First-principles data

crystal & space group & system & method & remark & magnetization M [Bohr magnetons per atom] \\
\hline
cubic Cr$_2$LiO$_4$ & Fd$\bar{3}$m, #227 & lattice parameters set to LiMo$_2$O$_4$ values & DFT (LDA) & - & 0.71 \\
Pb2CoZnS4 & P4/mmm & - & DFT (LDA) & doubtful & 0.20 \\
rhombohedral VTi$_3$O$_6$ & R3, #146 & - & DFT-PBEsol & - & 0.10 \\
triclinic W$_2$NiLi$_2$O$_8$ & P$\bar{1}$, #2 & under biaxial strain of +2% in the (010) plane & LDA+U & - & 0.15 \\
V2OSeI2 & P4mm & - & DFT-PBE & - & 0.53 \\
rhombohedral AlCo & R$\bar{3}$m, #166 & under biaxial strain of -2% in the (0001) plane & LAK & - & 0.73 \\
PdNi & P-6m2 & spins alternating (0001) planes & DFT-PBE & - & 0.00 \\
monoclinic NiP$_2$SnSe$_6$ & C2, #5 & - & r²SCAN+rVV10 & - & 0.20 \\